* the reaction CH3CCH* → CH3CC* + H* on Mo/N-terminated β-Mo2N(001): RPBE//rev-vdW-DF2 intrinsic activation energy of the surface step, from the adsorbed reactant 0.29 eV, transition-state energy relative to the gas-phase reactant -1.34 eV
* dissociation of adsorbed SiF3 into adsorbed SiF2 and an adsorbed F atom on Si-terminated IrSi(011) (axes b < a < c): optB88-vdW//rev-vdW-DF2 (remark: the same calculation in rev-vdW-DF2 missed its lab check) intrinsic activation energy of the surface step, from the adsorbed reactant 0.25 eV
* surface reaction acac(ads) → CH3C(O)CHC(CH2)O(ads) + H(ads) on Ru(10-11), acac: acetylacetonate: rev-vdW-DF2 (remark: this method missed its lab check) intrinsic activation energy of the surface step, from the adsorbed reactant 0.14 eV
* reaction TiBr* → Ti* + Br* on Si-terminated C54-TiSi2(111) precovered with 8.8 Si per nm², periodic surface cell of 1.36 square nanometres: optB88-vdW//rev-vdW-DF2 (remark: the same calculation in rev-vdW-DF2 missed its lab check on clean surfaces' barriers) intrinsic activation energy of the surface step, from the adsorbed reactant 1.03 eV, activation barrier for the back reaction starting from separately adsorbed products 0.15 eV, ΔΔE_TS (covered − clean, each vs. gas phase) 0.00 eV
* O-transfer step from adsorbed MoOCl4 to the Mo(110) surface, MoOCl4* → MoCl4* + O*: r²SCAN+rVV10//rev-vdW-DF2 (remark: the same calculation in rev-vdW-DF2 missed its lab check; the saddle has no imaginary mode on a rigid slab; it probably has a faster way to split; further bonds break past the saddle) intrinsic activation energy of the surface step, from the adsorbed reactant 0.18 eV, transition-state energy relative to the gas-phase reactant -6.61 eV
* the reaction CHOH* → COH* + H* on Ru/Si-terminated CsCl-type RuSi(110): RPBE//rev-vdW-DF2 intrinsic activation energy of the surface step, from the adsorbed reactant 0.87 eV
* SiClF3(a) → SiClF2(a) + F(a) on the Si-terminated (111) face of NiSi2: RPBE//rev-vdW-DF2 (remark: the reactant is unbound in this method, so this means little) intrinsic activation energy of the surface step, from the adsorbed reactant 1.25 eV
* reaction Al(Me-amd)(CH3)2* → Al(Me-amd)(CH3)* + CH3* on Ni(111), Me-amd: N,N'-dimethylacetamidinate: r²SCAN+rVV10//rev-vdW-DF2 (remark: the same calculation in rev-vdW-DF2 missed its lab check) intrinsic activation energy of the surface step, from the adsorbed reactant 0.01 eV, transition-state energy relative to the gas-phase reactant -2.10 eV
* F-transfer step from adsorbed RhF6 to the Rh(111) surface, RhF6* → RhF5* + F*: optB88-vdW//rev-vdW-DF2 (remark: the same calculation in rev-vdW-DF2 missed its lab check) intrinsic activation energy of the surface step, from the adsorbed reactant 0.30 eV, transition-state energy relative to the gas-phase reactant -4.01 eV
* reaction acac* → CH3C(O)CHC(CH2)O* + H* on Sc/Si-terminated ScSi(010) (axes c < a < b), acac: acetylacetonate: RPBE//rev-vdW-DF2 (remark: the program warned about an electronic state) intrinsic activation energy of the surface step, from the adsorbed reactant 0.67 eV
* H-transfer step from adsorbed CH3CH2NHCH3 to the Ir(111) surface, CH3CH2NHCH3* → CH3CHNHCH3* + H*: RPBE//rev-vdW-DF2 intrinsic activation energy of the surface step, from the adsorbed reactant 0.81 eV, transition-state energy relative to the gas-phase reactant 0.44 eV
* elementary step *Ti(NH3)Br3 → *Ti(HBr)(NH2)Br2 on the N/Ti-terminated (100) surface of TiN: RPBE//rev-vdW-DF2 (remark: further bonds break past the saddle) intrinsic activation energy of the surface step, from the adsorbed reactant 1.59 eV
* SiH2(a) → SiH(a) + H(a) on the Si-terminated (110) face of Mo5Si3: r²SCAN+rVV10//rev-vdW-DF2 (remark: the same calculation in rev-vdW-DF2 missed its lab check) intrinsic activation energy of the surface step, from the adsorbed reactant 0.19 eV
* splitting of CH3C(C)CH* into CH3CC* + CH* on the mixed aluminum/cobalt-terminated CoAl(110) surface: RPBE//rev-vdW-DF2 intrinsic activation energy of the surface step, from the adsorbed reactant 0.62 eV
* reaction H2* → 2 H* on Al/Sc-terminated Al3Sc(111) precovered with 13.8 Al per nm², periodic surface cell of 1.16 square nanometres: RPBE//rev-vdW-DF2 (remark: only an estimate, as no saddle converged) intrinsic activation energy of the surface step, from the adsorbed reactant 0.88 eV, activation barrier for the back reaction starting from separately adsorbed products 0.53 eV, transition-state energy relative to the gas-phase reactant 0.89 eV
* reaction Cu(hfac)* → Cu(CF3C(O)CC(CF3)O)* + H* on Al-terminated θ-CuAl2(001), hfac: hexafluoroacetylacetonate: r²SCAN+rVV10//rev-vdW-DF2 (remark: the same calculation in rev-vdW-DF2 missed its lab check; the barrier may be too low, as DFT didn't follow the whole path) intrinsic activation energy of the surface step, from the adsorbed reactant 2.27 eV
* RuO4* dissociation into RuO3* and O* on Al-terminated RuAl(100) with 22.3 preadsorbed Ru atoms per nm², periodic surface cell of 1.07 square nanometres: rev-vdW-DF2 (remark: this method missed its lab check on clean surfaces' barriers; the program warned about an electronic state; it may split as it lands; the surface itself rearranges; the layer rearranges into a lower form than its reference; the layer is metastable) intrinsic activation energy of the surface step, from the adsorbed reactant 0.87 eV
* the reaction cyclo[CH2CH2CH2CH2CH]* → cyclo[CH2CH2CH2CHCH]* + H* on Al-terminated Al3Ti(110): r²SCAN+rVV10//rev-vdW-DF2 (remark: the same calculation in rev-vdW-DF2 missed its lab check) intrinsic activation energy of the surface step, from the adsorbed reactant 1.07 eV
* the reaction TaCp2* → Ta(Cp)* + (Cp)* on Si-terminated TaSi2(10-12): r²SCAN+rVV10//rev-vdW-DF2 (remark: the same calculation in rev-vdW-DF2 missed its lab check; the surface itself rearranges; the barrier may be far too high, as the path may not begin at the reactant's lowest pose) intrinsic activation energy of the surface step, from the adsorbed reactant 0.21 eV
* CH3NHCH* -> CH3NHC* + H* on RhSi(011) with the MnP structure, Si-terminated, in the b < a < c setting: r²SCAN+rVV10//rev-vdW-DF2 (remark: the same calculation in rev-vdW-DF2 missed its lab check) intrinsic activation energy of the surface step, from the adsorbed reactant 1.51 eV
* NbH2(a) → NbH(a) + H(a) on the Si-terminated (10-12) face of NbSi2: rev-vdW-DF2 (remark: this method missed its lab check; the surface itself rearranges) intrinsic activation energy of the surface step, from the adsorbed reactant 0.46 eV
* dissociation of adsorbed CH3CH2CH3 into CH3CH2CH2* and H* on Si-terminated t-WSi2(112) (tetragonal): r²SCAN+rVV10//rev-vdW-DF2 (remark: the same calculation in rev-vdW-DF2 missed its lab check) intrinsic activation energy of the surface step, from the adsorbed reactant 1.30 eV, transition-state energy relative to the gas-phase reactant 0.98 eV
* the reaction Ni(PF3)4* → Ni(PF3)3* + PF3* on Ni/Si-terminated NiSi(111): optB88-vdW//rev-vdW-DF2 (remark: the same calculation in rev-vdW-DF2 missed its lab check) intrinsic activation energy of the surface step, from the adsorbed reactant 0.91 eV, transition-state energy relative to the gas-phase reactant 0.18 eV
* the reaction Ta((CH3)3CNH)N* → TaN* + (CH3)3CNH* on N-terminated ε-TaN(10-11): optB88-vdW//rev-vdW-DF2 (remark: the same calculation in rev-vdW-DF2 missed its lab check; an earlier saddle may be higher) intrinsic activation energy of the surface step, from the adsorbed reactant 0.78 eV